Calculated properties

r2SCAN run on Au1 Cu4 Ge3 Sr2 (space group P-4m2) finished: real permittivity ε′ at 633 nm = -7.9, absorptive part ε2 of the complex permittivity for 633 nm light = 11
r2SCAN run on C1 Cr2 Mn1 (space group Cmcm) finished: E_form = 0.1 eV per atom
r2SCAN run on Ca1 Se3 Y2 (space group Immm) finished: atomic volume = 24 A^3/atom
r2SCAN run on As2 Ba1 O8 Sn1 (space group C2/m) finished: C11 = 77.9 GPa, C12 = 41.5 GPa, C13 = 24.7 GPa, C22 = 184 GPa, C23 = 52.8 GPa, C33 = 110 GPa
r2SCAN run on Cu1 Pt1 Ti1 (space group I4mm) finished: unscreened Drude plasma frequency ħω_p = 3.78 eV, minimum unscreened plasma energy over polarizations = 3.27 eV, lowest plasmon energy ħω_pl = 12.56 eV, interband absorption edge = 0.57 eV, solar absorptance αs (opaque) = 50 %, visible light transmission (VLT) through a 10 nm film = 27 %
HSE06 run on Fe4 Ge2 Hf3 Si2 (space group Immm) finished: computed energy gap = 0.0 eV
r2SCAN run on Mn1 N6 Na3 Np2 (space group C2/m) finished: average electron effective mass = 2.20 mₑ
r2SCAN run on C1 Eu1 F3 Na2 O3 (space group Pbca) finished: Eu magnetic moment = 5.97 Bohr magnetons
r2SCAN+rVV10 run on Pr1 Rb1 Te4 (space group P4/nbm) finished: me* (∥ ab) = 0.36 mₑ, effective electron mass in the c direction = 4.8 mₑ
r2SCAN+rVV10 run on Ba1 La1 Pd2 Sb2 (space group P-3m1) finished: occupation n_4d per Pd atom = 9.4, EF-referenced center of mass of the occupied Pd 4d partial DOS = -2.69 eV, occupation n_5s per Sb atom = 1.6, EF-referenced center of mass of the occupied Sb 5s partial DOS = -9.20 eV, occupation n_5p per Sb atom = 4.0, EF-referenced center of mass of the occupied Sb 5p partial DOS = -2.24 eV
r2SCAN run on Ge2 Pd1 Pt2 Y1 (space group P-3m1) finished: yttrium 4d density of states at the Fermi energy per eV per yttrium atom = 0.36, palladium 4d density of states at the Fermi energy per eV per palladium atom = 0.36, platinum 5d density of states at the Fermi energy per eV per platinum atom = 0.31, germanium 4s density of states at the Fermi energy per eV per germanium atom = 0.056, germanium 4p density of states at the Fermi energy per eV per germanium atom = 0.29
r2SCAN run on Ir1 Pt4 Rh3 (space group I4/mmm) finished: absorption cross section per unit volume of a small sphere in water from 400 to 700 nm = 7.9 μm²/μm³, absorption cross section per unit volume of a small sphere in water from 700 to 1350 nm = 1.6 μm²/μm³